compound & symmetry & method & result & lab value \\
\hline
Sr₂Ir₃AgGa₄ & No. 115 & DFT (r2SCAN) & imaginary part of the interband dielectric function at 0.5 eV 78; imaginary part of the interband dielectric function at 0.75 eV 55; imaginary part of the interband dielectric function at 1 eV 45; imaginary part of the interband dielectric function at 1.25 eV 27; imaginary part of the interband dielectric function at 1.5 eV 24; imaginary part of the interband dielectric function at 2 eV 17 & - \\
SrAu₃Ga & No. 194 & DFT (r2SCAN) & E_f -0.58 eV/atom & - \\
Sr₂MgCu₄Ge₃ & No. 115 & DFT (r2SCAN) & imaginary part of the interband dielectric function at 0.5 eV 59; imaginary part of the interband dielectric function at 0.75 eV 33; imaginary part of the interband dielectric function at 1 eV 24; imaginary part of the interband dielectric function at 1.25 eV 18; imaginary part of the interband dielectric function at 1.5 eV 16; imaginary part of the interband dielectric function at 2 eV 9.8 & - \\
BaFeAl3 & Pm-3m & DFT (r2SCAN) & N(EF) 0.31 per eV per atom & - \\
Zr₃Cu₂Zn & No. 123 & DFT (r2SCAN) & magnitude of CQ(Zn) 0.379 MHz; highest Zn NQR frequency 0.114 MHz & - \\
Be₂(BO₃)I & No. 167 & DFT (r2SCAN) & splitting of the top two valence bands 0.00 eV & - \\
Co₃TeO₈ & No. 166 & r2SCAN+U+rVV10 & average net Bader charge per Co atom 1.55 e; average net Bader charge per Te atom 3.31 e; average net Bader charge per O atom -1.00 e & - \\
Na₂Ag₂US₄ & No. 12 & DFT (r2SCAN) & site-resolved magnetic moment (U) 1.94 μ_B & - \\
K₆BrCl₅ & No. 12 & r2SCAN+rVV10 & energy above hull (E_hull) 3 meV atom⁻¹; atomisation energy per atom 3.37 eV/atom; density 2.19 g/cm3 & - \\
BaCrTeO₆ & No. 5 & DFT (r2SCAN) & n-type DOS effective mass 17 mₑ; CB effective density of states at 300 K 1.8e+21 cm^-3; energy separation to the next conduction band of the same spin 1.32 eV; hole effective mass 7.8 mₑ; hole density-of-states effective mass 8.2 mₑ; NV (300 K) 5.8e+20 cm^-3 & - \\
Te₂SO₇ & No. 31 & r2SCAN+rVV10 & effective mass of electrons 0.82 mₑ & - \\
Ca₂Ru₃Ir₂B₄ & No. 69 & DFT (r2SCAN) & number of electrons in occupied 4d states per Ru atom 7.4; occupied Ru 4d band center relative to the Fermi level -2.53 eV; number of electrons in occupied 5d states per Ir atom 7.9; occupied Ir 5d band center relative to the Fermi level -3.20 eV; number of electrons in occupied 2p states per B atom 2.4; occupied B 2p band center relative to the Fermi level -3.88 eV & - \\
C3H10Br3NSn & P21 & r2SCAN+rVV10 shifted to the HSE06 gap & threshold energy for direct absorption of 1 per micrometer 3.24 eV; calculated excess of the optical onset over the energy gap 0.02 eV; threshold energy for direct absorption of 10 per micrometer 3.54 eV; direct absorption coefficient at 589 nm 0.00 per μm; photovoltaic efficiency limit of a 0.5 μm film from direct optical transitions 2.6 % & - \\
AgSb(PO₄)₂ & No. 147 & DFT (r2SCAN) & energy above hull (E_hull) 28 meV atom⁻¹; atomisation energy per atom 4.72 eV/atom; density 4.60 g/cm3; formation energy per atom including spin-orbit coupling -1.810 eV/atom & - \\
YbIrF₆ & No. 225 & hybrid DFT (HSE06) & calculated Eg 2.63 eV & - \\
Na₆MnTe₄ & No. 186 & r2SCAN+rVV10 & mean Bader atomic volume of sodium 10.9 Å³; mean Bader atomic volume of manganese 16.2 Å³; mean Bader atomic volume of tellurium 60.5 Å³ & - \\
Na₄TcO₅ & No. 2 & DFT (r2SCAN) & net magnetization 0.00 μ_B/atom & - \\
Ni₃MoTe₄ & No. 215 & DFT (r2SCAN) & mean Bader atomic volume of nickel 15.2 Å³; mean Bader atomic volume of molybdenum 16.5 Å³; mean Bader atomic volume of tellurium 31.8 Å³ & - \\
Ca2InSn2 & P4/mbm & DFT (r2SCAN) & calculated Eg 0.00 eV & - \\
SrZnIn₃ & No. 63 & DFT (r2SCAN) & unscreened free-carrier plasma energy ħω_p 4.89 eV; unscreened plasma energy (minimum over polarisation directions) 3.10 eV; lowest bulk plasmon energy 11.07 eV; −Re(ε)/Im(ε) at a wavelength of 633 nm 0.11; fraction of incident sunlight absorbed by an opaque specimen 38 %; light transmittance τv of a 10 nm layer 18 % & - \\
La4NiIn12 & Im-3m & DFT (r2SCAN) & unscreened free-carrier plasma energy ħω_p 3.16 eV; lowest bulk plasmon energy 11.91 eV; −Re(ε)/Im(ε) at a wavelength of 633 nm 0.55; fraction of incident sunlight absorbed by an opaque specimen 32 %; light transmittance τv of a 10 nm layer 20 %; ⟨ε2^inter⟩ (800–2500 nm) 55 & - \\
FrRbSb₃ & No. 69 & r2SCAN+rVV10 & n-type DOS effective mass 1.7 mₑ; CB effective density of states at 300 K 5.5e+19 cm^-3; splitting between the lowest and second-lowest conduction bands 0.09 eV; hole effective mass 0.37 mₑ; hole density-of-states effective mass 0.37 mₑ; NV (300 K) 5.7e+18 cm^-3 & - \\
ordered Na₃Sb₀.₅P₀.₅ & No. 187 & r2SCAN+rVV10 & splitting of the top two valence bands 0.00 eV & - \\
Mg₃Ni₂AuIn₃ & No. 189 & DFT (r2SCAN) & free-carrier plasma frequency 4.72 eV; Fermi velocity vF (rms) 7.56 ×10⁵ m/s; resistivity–mean free path product (ρλ) 18.1 ×10⁻¹⁶ Ω m²; minimum plasma frequency 4.42 eV; maximum plasma frequency 4.86 eV; resistivity scaling figure of merit ρλ for the best axis 18.0 ×10⁻¹⁶ Ω m² & - \\
C₈H₈Cl₂CoN₄S₂ & No. 15 & r2SCAN+rVV10 & effective mass of electrons 4.10 mₑ & - \\
ZrNb₃Zn₈ & No. 156 & DFT (r2SCAN) & maximum sphere-projected spin moment 0.74 μ_B & - \\
Cs₂PbI₃Cl & No. 71 & r2SCAN+rVV10 shifted to the HSE06 gap & long-wavelength refractive index 1.99; ion-clamped dielectric constant 3.98; n at 589 nm 2.15; optical anisotropy Δn in the long-wavelength limit 0.221; double refraction for 589 nm light 0.411; threshold energy for direct absorption of 1 per micrometer 2.51 eV & - \\
ScNi₆Si₄ & No. 187 & DFT (r2SCAN) & modulus of elasticity in shear 78.5 GPa; Young modulus 207 GPa; lateral contraction ratio ν 0.32; density 6.39 g/cm3; bulk modulus 192 GPa; universal anisotropy 0.11 & - \\
NiRh₆Al₅ & No. 65 & DFT (r2SCAN) & E_f -0.99 eV/atom & - \\
WSb₂O₆ & No. 41 & DFT (r2SCAN) & density 6.77 g/cm3 & WSb2O6 (tungstibite, P21212): density = 6.9 g/cm³ (single crystal) \\
LaPdAu₂ & No. 59 & DFT (r2SCAN) & imaginary part of the interband dielectric function at 0.5 eV 25; imaginary part of the interband dielectric function at 0.75 eV 28; imaginary part of the interband dielectric function at 1 eV 32; imaginary part of the interband dielectric function at 1.25 eV 27; imaginary part of the interband dielectric function at 1.5 eV 22; imaginary part of the interband dielectric function at 2 eV 12 & - \\
Na₂Ag₂ThSe₄ & No. 12 & r2SCAN+rVV10 & principal EFG component Vzz at the Th site 17.1 ×10²¹ V/m²; ηQ(Th) 0.22; magnitude of CQ(Th) 1283 MHz; highest Th NQR frequency 381 MHz & - \\